Calculated properties

Crystal  Space group  Case  Theory  Remark  Result
aqueous cleavage of the Si-O bond of Si(OH)3-OB(OH)3⁻ (a cluster model of borosilicate glass) by HO2⁻ (keeping its O-O bond)  -  3 further explicit waters, etchant at 1 mol/L, associative path  ωB97M-V/C-PCM//B3LYP-D4  this method missed its lab check; the change with temperature is unreliable; continuum solvation is poor at so high a charge  log10 of the reaction rate per bond in 1/s from the Eyring equation at 80 °C with 1 M etchant 2.9
gaseous SiH3(iPr)  -  name: isopropylsilane  G0W0@ωB97X-D3(BJ)//ωB97X-D3(BJ)  -  binding energy of occupied level 7, counted from the highest, with levels of like energy grouped 15.0 eV; binding energy of occupied level 8, counted from the highest, with levels of like energy grouped 15.7 eV; binding energy of occupied level 9, counted from the highest, with levels of like energy grouped 17.6 eV; binding energy of occupied level 10, counted from the highest, with levels of like energy grouped 19.7 eV
Pca2_1 ZrO2 (111) slab in vacuum (3 cation layers)  -  polar axis c, with 4 H2O taken up on each face and 1 × (H⁺ taken off on the positive face and H⁺ added on the negative face) per 46 Å² cell  LDA on r2SCAN+rVV10 geometries  not checked against measurements; some molecules are loosely bound and turn easily; sensitive to the arrangement of H  vacuum level of the positively polarized surface relative to the negatively polarized surface 0.73 eV
amorphous GaZnO_x (Ga/Zn = 2/1)  -  Ga atom (bonded to 5 O; to 4 O without the defect; 3.93 Å from the defect) at an O vacancy holding one H (charge +1; as H on metal; the missing O was bonded to 2 Ga and 2 Zn; nearest metals Ga at 2.2 Å, Zn at 2.4 Å, Ga at 2.4 Å, Zn at 2.6 Å and Ga at 3.5 Å)  DFT (r2SCAN)  not checked against measurements; a learned potential made the glass; without the cell's charged background, about 0.2 eV higher per unit of positive charge; with the core hole its sign may differ  initial-state ΔBE(Ga 1s) vs. the Ga mean in the defect-free film 0.36 eV; initial-state Ga 1s core-level shift (CLS) from the same atom's binding energy in the pristine structure -0.21 eV
amorphous In-Ga-Zn oxide (In:Ga:Zn = 2:3:1)  -  In atom (bonded to 5 O at 2.08 to 2.16 Å), defect-free, quenched sample 7  HSE06 on r2SCAN geometries  such values missed their lab check, which had only other elements; a learned potential made the glass  ¹¹⁵In quadrupolar coupling constant C_Q 306 MHz
O interstitial at SiO2/4H-SiC interfaces on the two polar faces  -  0.4 Å into the amorphous SiO2 from interface 2, the C face, (000-1), of 4H-SiC against SiO2, bonded to 1 C + 1 Si at charge +1, bonded to 3 Si at charge -2, Fermi level at the VBM of 4H-SiC, against O2 molecules  HISS  one site in one model; not checked against measurements  E_f (q = +1) -0.37 eV; E_f (q = 0) -1.39 eV; E_f (q = -1) 2.74 eV; E_f (q = -2) 5.99 eV
hydroxyl-covered anatase TiO2(001) with a terminal OH density of 4.7 × 10¹⁴ cm⁻²  -  C atom (in C7H20NSi, which has no bond to the surface; bonded to 3 H and C; 4.3 Å above the adsorbate-free surface's top heavy atom) of reacted SiMe3(NEt2) (turned into C7H20NSi (with H from the slab, with no bond to the surface)), coverage 0.78 per nm²  HSE06 ΔSCF on r2SCAN+rVV10 geometries  its lab check passed, but had no case like this; the real surface's full reconstruction is left out; other products may be lower  C 1s core-level binding energy (CLBE, from the surface's pre-adsorption vacuum level, aligned to one measured peak) 291.75 eV
Zr_Si in tetragonal MoSi2(110) (Mo/Si termination, site depth 2.3 Å)  -  Zr relaxes off the site  BEEF-vdW on rescaled rev-vdW-DF2 geometries  the same calculation in rev-vdW-DF2 missed its lab check on pure metals; a host atom moved far off its site  E_f(Zr_Si) with respect to solid Zr and Si 1.47 eV; energy of the impurity at this site relative to the same kind of site 4.5 Å deep (negative means more stable here) -0.46 eV
the aqueous cleavage of the Si-F bond of Si(SiH3)3-F (a cluster model of silicon after a halogen's etch) by acid hydrolysis with H3O⁺  -  6 further explicit waters, etchant at 1 mol/L, direct path with no adduct  ωB97M-V/C-PCM//B3LYP-D4  this method missed its lab check; the change with temperature is unreliable; probably too high, as the hydronium must stay beside the bond  log10 of the reaction rate per bond in 1/s from the Eyring equation at 80 °C with 1 M etchant 0.2; log10 of the reaction rate per bond in 1/s from the Eyring equation at 160 °C with 1 M etchant 0.9
hydroxylated β-Ga2O3(010), with 5.8 terminal OH and 5.8 bridging OH per nm²  -  Mo atom (in F6Mo; bonded to 6 F, and to O of the surface) of reacted MoF6 (split into F5MoO (with O from the slab, on Ga) and F (on Ga)), coverage 0.73 per nm²  r2SCAN+rVV10  other products may be lower  distance from Mo to its nearest bonded F neighbour 1.85 Å; largest bond length d(Mo–F) 2.40 Å; d(Mo–O_surf) 1.70 Å; perpendicular height above the outermost heavy atom of the adsorbate-free substrate 1.9 Å
transition state in the aqueous cleavage of the Si-O bond of Si(C2H5)(CH3)2-OSiH3 (a cluster model of a silylated oxide or low-k film) by water  -  3 further explicit waters, in pure water, direct path with no adduct; at this point: Si-O forms and Si-O breaks  B3LYP-D4/C-PCM  -  r(Si–O_leaving) 2.831 Å; modulus of the imaginary frequency ω_i 92 cm^-1; Si-O distance (forming bond) 1.813 Å; attack angle relative to the bond to the leaving group 176 degrees
monolayer boron phosphide on a polar monolayer of α-In2Se3-type Ga2S3  -  2×2 on √3×√3 cells, rotated by 30°, the polar layer strained to fit, the polar layer's dipole away from boron phosphide, which lies on its sixfold side  HSE06 on r2SCAN+rVV10 geometries  not checked against measurements  calculated bandgap 0.45 eV
the reaction Al(CH3CH(CH2)CH3)3* → Al(CH3CH(CH2)CH3)2* + CH3CH(CH2)CH3* on Al-terminated θ-CuAl2(001) precovered with 1.1 iPr-amd per nm²  -  1.83 nm² cell, iPr-amd: N,N'-diisopropylacetamidinate  harmonic transition-state theory on r2SCAN+rVV10//rev-vdW-DF2  the same calculation in rev-vdW-DF2 missed its lab check on clean surfaces' barriers; an adsorbed state may be short-lived; the layer rearranges into a higher form than its reference, and a lower one may exist; the barrier may be far too high, as the top wasn't joined to the reactant; no saddle, as the path falls straight to the products; may be too fast, as any rise to the separated fragments isn't counted  log10 k_fwd (s⁻¹) at 200 °C 6.8; log10 k_fwd (s⁻¹) at 300 °C 7.5; log10 k_fwd (s⁻¹) at 400 °C 7.9
(111) face of bare rhodium  -  ordered monolayer of the carboxylic acid C13H10O2 (R-COOH → RCOO* + ½ H2, R = biphenyl-4-yl), 4.02 molecules per nm², 2 per cell  rev-vdW-DF2  this kind of calculation missed its lab check; such changes were mostly too negative  overlayer-induced change in work function ΔW -1.75 eV
amorphous InZnO_x (In/Zn = 1/5)  -  O atom (bonded to 4 Zn; 3.02 Å from the defect) at two interstitial H from a split H2 (charge 0; as one H on metal and a hydroxyl; the metals nearest to either H are Zn at 1.7 Å, Zn at 1.7 Å, Zn at 2.3 Å, Zn at 2.4 Å and Zn at 2.6 Å)  HSE06 on r2SCAN geometries  such values missed their lab check; a learned potential made the glass  C_Q(¹⁷O) 2.96 MHz
amorphous InGaZnO_x (In/Ga/Zn molar ratio 1/4/1)  -  O atom (bonded to 3 Ga at 1.79 to 1.95 Å), defect-free, quenched sample 4  DFT (r2SCAN)  such values missed their lab check; a learned potential made the glass  C_Q(¹⁷O) 5.17 MHz; EFG asymmetry parameter η 0.45
an extra Ni atom in amorphous Hf2Si2O5N2  -  charge +3, mean over cells' lowest sites  DFT (r2SCAN)  a learned potential made the glass; charge or spin leaves the guest in some cells  Bader charge of Ni 1.29 e; total magnetization 1 μ_B
Ru2Al3  No. 139  Os2Al3-type structure, in shear on (010) along [100], other stresses relaxed  DFT (r2SCAN)  -  strain normal to the shear plane at 1.4% shear strain 0.0 %; strain normal to the shear plane at 3.5% shear strain 0.1 %; strain normal to the shear plane at 7% shear strain 0.3 %; strain normal to the shear plane at 10.5% shear strain 0.6 %; strain normal to the shear plane at 14% shear strain 1.1 %; strain normal to the shear plane at 17.5% shear strain 1.6 %
rutile GeO2  P42/mnm  F on O's site next to N on O's site, charge +1, spin 1/2, about C2v symmetry, nucleus: Ge with 4 O at 1.81 to 1.89 Å, 1 N at 1.89 Å and 1 F at 2.07 Å, 1.89 Å from the atom with the most spin, mean of 2 alike  r2SCAN on HSE06 geometries  the isotropic part lacks core polarization  isotropic component of the germanium-73 hyperfine tensor 21.8 MHz; b(⁷³Ge) (hyperfine tensor with A∥ = a + 2b) 0.54 MHz
amorphous Ga-Zn oxide (Ga:Zn = 1:5)  -  Zn atom (bonded to 4 O; 2.55 Å from the defect) at interstitial H (charge +1; as a hydroxyl; nearest metals Zn at 2.5 Å, Ga at 2.5 Å, Zn at 2.5 Å, Zn at 2.6 Å and Zn at 2.7 Å)  DFT (r2SCAN)  such values missed their lab check; a learned potential made the glass  ⁶⁷Zn NQCC (C_Q) 24.0 MHz; EFG asymmetry parameter η 0.53
single Rh atom adsorbed at an A-type, square-microfaceted step of Hf(0001)  -  -  DFT (PBEsol)  the same calculation in r2SCAN+rVV10 missed its lab check on metal adatoms  atomic adsorption energy at the ascending step edge, relative to the free atom (negative if bound) -8.325 eV
Hf_Zn-doped Zn2SnO4 (P4122) at 12.5% site fraction, 3.1×10²¹ Hf/cm³  -  periodic array of neutral dopants, site beside 6 O, at the undoped r2SCAN lattice, site symmetry 1, no spin-orbit coupling  TASK on r2SCAN geometries  not checked against measurements; another form is close in energy, and other methods may prefer it  ΔE on doping of the lowest split VBM level -0.228 eV; spectral weight of the lowest VBM-derived level 10 %; change in energy with doping of the next-to-lowest level arising from valence band edge splitting -0.142 eV; spectral weight carried by the second-lowest component of the split valence band maximum 11 %; doping-induced shift of the third-lowest level into which the valence band edge splits -0.024 eV; spectral weight of the third-lowest level into which the valence band edge splits 41 %
hafnium oxide (HfO2)  No. 29  defect pair of an O self-interstitial and a H interstitial defect, charge -3, C1 symmetry, local vibrational mode: the 3rd highest of 4  PBEsol at r2SCAN's lattice  -  harmonic vibrational frequency (96-site supercell, single k-point) 978 cm^-1
H/Si(100)-(2×1) with one H at each end of every dimer  -  reaction Si-H* + Ti(C5Me5)(OMe)3 → Si-Ti(C5Me5)(OMe)2* + MeOH (ligand exchange on a hydrogen-ended surface), 1.18 nm² cell  RPBE//r2SCAN+rVV10  not checked against measurements  energy change on reactant adsorption (adsorbed minus separated) 0.69 eV; reaction energy from separated reactants to separated products 1.63 eV; reaction energy from separated reactants to separated products at the most favorable site found 1.54 eV; reaction energy from isolated reactants to adsorbed products (before desorption) 2.29 eV; gaseous product desorption energy -0.67 eV
SnSSe(S-Sn-Se)/HfSe2 on sliding AbC AbC → AbC BcA, SnSSe on top and its atoms listed from the bottom  -  sites lettered from the bottom, anions in capitals, strained to a common lattice  DFT-LDA  not checked against measurements; rough, as the gap is nearly or fully closed  change in the electrostatic potential discontinuity, top-side minus bottom-side vacuum -7.9 mV; switchable vertical polarization in 2D (half the absolute difference in areal dipole density between the two states) 0.035 pC/m; interlayer slip barrier from AbC AbC stacking 38.16 meV per unit cell; sliding energy barrier per unit area, starting from AbC AbC stacking 3.244 meV Å⁻²; sliding barrier relative to AbC BcA stacking 5.26 meV per unit cell; ideal interlayer shear strength for sliding from AbC AbC stacking 616 MPa
Ge-substituted diamond (Fd-3m, Ge/(Ge+C) = 0.781%, Ge content 1.4×10²¹ cm⁻³)  -  periodic array of neutral dopants, at the undoped r2SCAN lattice, site symmetry -43m  DFT (r2SCAN)  not checked against measurements  average Ge nearest-neighbor distance 1.764 Å; Ge off-center displacement 0.00 Å; mean undoped-host bond length at the substitution site 1.541 Å
thermal ALD of Ir on Ir(111) from Ir(CH2CHCH2)3, then NH3, then H2  -  doses: 10 Pa for 2 s then 100 Pa for 10 s then 100 Pa for 10 s, with 5 s purges  a mean-field microkinetic model on r2SCAN+rVV10//rev-vdW-DF2 (worse than guessing on published processes)  this model missed its lab check; the precursor already loosens a ligand as it lands; the model has no sink for the precursor's carbon, so any that stays limits growth; self-limited growth  net per-cycle Ir growth at 200 °C 1.4 atoms/nm²; net per-cycle Ir growth at 300 °C 1.9 atoms/nm²
magnesium oxide (MgO)  -  Mg-site Pt, net spin 1 μB at charge +1 and 2 μB at charge 0  HISS + one-dimensional multiphonon theory with HSE06 coupling  a lower electronic state was found; the carrier changes its orbital on the way; other routes probably dominate; such values missed their lab check badly, and real capture can be far faster  direct multiphonon electron capture cross-section at 300 K, charge state +1 1.5e-21 cm²
O vacancy in the interfacial region between HfO2 and the In-terminated InP(001) substrate  -  0.3 Å into the amorphous HfO2 from interface 1, the upper cation-terminated (001) face of InP against HfO2, at a site bonded to 1 Hf + 2 In  hybrid DFT (HSE06)  one site in one model; one charge is only metastable; includes a wider rearrangement of the stack; not converged with the cell's size; a lower structure may be missing; this method missed its lab check; includes rebonding  vertical CTL from q = +1 to q = +2 with respect to the InP VBM 0.37 eV; lattice relaxation energy following the vertical +1 → +2 transition 1.66 eV; mass-weighted displacement ΔQ between charge states +2 and +1 19.8 amu^½ Å
hexagonal La2O3  P-3m1  Sb on La's site, net spin 0 μB at charge +2 and 1 μB at charge +1, in a metastable form at charge +2  DD-r2SCAN  one charge is never the lowest (negative U)  mass-weighted displacement ΔQ between charge states +2 and +1 4.28 amu^½ Å; peak atomic displacement for the +2/+1 charge-state pair 0.37 Å
near-interface V_O at Si(001)/SiO2, interface model 3  -  5.7 Å into the amorphous SiO2 from interface 1, total charge 0, reaction: Si-Si + a free H atom → Si• + H-Si, or a bridge of H  hybrid DFT (HSE06)  one path at one site in one model; not checked against measurements  forward energy barrier 0.04 eV; back-reaction barrier, E_b,rev 1.86 eV; total-energy change from initial to final state -1.82 eV
the gas-phase dissociative ionization e⁻ + CoCp(thf) → CoCp⁺ + THF + 2 e⁻  -  thf: tetrahydrofuran  ωB97M-V//ωB97X-D3(BJ)  not checked against measurements  0 K thermochemical threshold energy 7.79 eV